DFT results

Formula; Symmetry; Case; Theory; Change in volume [%]
InGaZnO₄ (IGZO); R3m, No. 160; under 5 GPa pressure; r2SCAN; -2.578
AgCu₂SbTe₄; I-42m, No. 121; under 6 GPa pressure; r2SCAN; -9.097
Na2MgSnSe4; I-4; at 0.5 GPa; r2SCAN; -2.808
Sc₂ZnO₄; R3m, No. 160; under 4 GPa pressure; r2SCAN; -2.306
Mn (manganese); R-3m, No. 166; under 15 GPa pressure; r2SCAN; -4.311
ordered InP₀.₅As₀.₂₅Sb₀.₂₅; P3m1, No. 156; under 4 GPa pressure; r2SCAN; -5.921
Rb₂InBiI₆; R3, No. 146; under 1 GPa pressure; PBEsol; -7.224
CdAs₂ (cadmium diarsenide); I4₁22, No. 98; under 1.5 GPa pressure; PBEsol; -3.108
Ca₃La₂; R-3m, No. 166; under 4 GPa pressure; r2SCAN; -14.47
AlB₂N₃; P-4m2, No. 115; under 4.5 GPa pressure; HSE06; -1.360
Ni₂AuSn₂; P3m1, No. 156; under 9 GPa pressure; r2SCAN; -5.761
In₂GaP₂Sb; I-4m2, No. 119; under 0.5 GPa pressure; r2SCAN; -0.785
Ge2STe; R3m; at 2 GPa; r2SCAN+rVV10; -4.680
Ac₂O₃ (actinium oxide); P-3m1, No. 164; under 4 GPa pressure; HSE06; -3.593
SrMg₂TeO₆; R-3, No. 148; under 10 GPa pressure; r2SCAN; -6.317
α-copper indium diselenide; -; under 1 GPa pressure; r2SCAN; -1.537
ordered Mg₀.₆Zn₀.₄O; I4/mmm, No. 139; under 6 GPa pressure; r2SCAN; -3.063
double perovskite MgLa₂GeO₆; -; under 5 GPa pressure; HSE06; -2.785
ordered In₀.₅Ga₀.₅As₀.₇₅Sb₀.₂₅; P3m1, No. 156; under 2 GPa pressure; r2SCAN; -3.236
GaAl₂P₂Sb; I-4m2, No. 119; under 4 GPa pressure; r2SCAN; -4.684
WMoSn; I4/mmm; at 3 GPa; r2SCAN; -1.639
VMo3Cu4Al4; I4mm; at 8 GPa; r2SCAN; -4.343
Cd₄Zn₃S₆Se; R3m, No. 160; under 4 GPa pressure; HSE06; -5.552
GaAlNAs; P3m1, No. 156; under 9 GPa pressure; r2SCAN; -7.401
NiAs-type IrSn; P6₃/mmc, No. 194; under 1.5 GPa pressure; r2SCAN; -0.863
SiGe₄C; P3m1, No. 156; under 1.5 GPa pressure; r2SCAN; -1.585
Sr₂Se₃; I4₁md, No. 109; under 3 GPa pressure; HSE06; -6.892
BaWAs₃; C2/m, No. 12; under 3 GPa pressure; r2SCAN; -6.143
CaNi₃Al₂; P6/mmm, No. 191; under 8 GPa pressure; r2SCAN; -5.976
ScAlN2; P-4m2; at 4 GPa; r2SCAN; -2.181
CuAu-ordered GaAlN2; P-4m2; at 5 GPa; r2SCAN; -2.326
Sn₃Ge₄C; P3m1, No. 156; under 1.5 GPa pressure; r2SCAN; -2.140